First-principles data

Q: What does r²SCAN give for PoO2 (Fm-3m)?
A: The magnetic moment is 0.00 Bohr magnetons per atom.

Q: What does r²SCAN give for CaLaNi (Cmcm)?
A: The magnetic moment is 0.00 Bohr magnetons per atom.